First-principles data

Formula  Space group  Case  Method  Remark  Highest optical phonon frequency at Γ [cm^-1]
monoclinic Bi2NiPd8Pt  C2/m, #12  -  DFT-r2SCAN  without LO-TO splitting  194
Ir2AgAuSn8  I4/mmm  +6.75% shear strain between [001] and [100]  DFT-PBEsol  without LO-TO splitting  169
tetragonal Cd3S4Zn  I-42m, #121  -  DFT-HSE06  without LO-TO splitting  300
cubic Ir3Mn  Pm-3m, #221  -  MACE-MPA-0 (machine-learned potential)  without LO-TO splitting  179
orthorhombic S3SeSnSr2  Ama2, #40  -  DFT-r2SCAN  without LO-TO splitting  354
D022 Pt3V  -  -  HSEsol  without LO-TO splitting  213
tetragonal Al5AsP4  I-4m2, #119  -  DFT-r2SCAN  without LO-TO splitting  480
tetragonal GaMnNi2  P4/mmm, #123  -  SevenNet-0 (machine-learned potential)  doubtful: it relaxed to a cell whose proportions differ from the given one's by over 8%; without LO-TO splitting  223
trigonal Cl6GeRbSc  P312, #149  (10-10)-plane biaxial strain: -2.25%  DFT-PBEsol  without LO-TO splitting  307
hexagonal BaCa3Se4  P63/mmc, #194  -  DFT-PBEsol  without LO-TO splitting  249
orthorhombic CGe3Si3Zr  Amm2, #38  -  PET-OMAD-S (machine-learned potential)  without LO-TO splitting  757
GeBi4Te7  P-3m1  +4.5% shear strain between [1-100] and [0001]  GFN1-xTB (tight binding)  without LO-TO splitting  198
rhombohedral H6PdSr  R-3m, #166  ε_[0001] = -2.25%, uniaxial  DFT-PBEsol  without LO-TO splitting  1972
triclinic AlInLi2S2Se2  P1, #1  -  MACE-MPA-0 (machine-learned potential)  without LO-TO splitting  396
tetragonal AuTi2V2  I4/mmm, #139  -  MACE-MPA-0 (machine-learned potential)  without LO-TO splitting  205
tetragonal AcHKP  P4/nmm, #129  -  DFT-PBEsol  without LO-TO splitting  956
tetragonal aluminium phosphide  P42/mnm, #136  +3% (100) biaxial strain, out-of-plane dimension fixed  r2SCAN+D3(BJ)-ATM  without LO-TO splitting  432
tetragonal CuMoNiTi3  I4/mmm, #139  (110)-plane biaxial strain: -1%  DFT-r2SCAN  without LO-TO splitting  297
NiAlAs  F-43m  -  PET-OMat-S (machine-learned potential)  without LO-TO splitting  262
tetragonal Cu2SrTe2  I4/mmm, #139  ε_[100] = +1.2%, uniaxial  PET-MAD-S 1.6+D3(BJ) (machine-learned potential)  without LO-TO splitting  149
tetragonal Co2Ga3Ni  P4/mmm, #123  -  DFT-PBEsol  without LO-TO splitting  250
Pb4SiGe3  P3m1  on the lattice of Sn4SiGe3  PET-OMAD-S (machine-learned potential)  without LO-TO splitting  365
rhombohedral potassium lanthanum sulfide  R-3m, #166  ε_[1-100] = +3%, uniaxial  PBEsol+D3  without LO-TO splitting  238
rhombohedral SnSrTe2  R-3m, #166  -  PET-MAD-S 1.6 (machine-learned potential)  without LO-TO splitting  137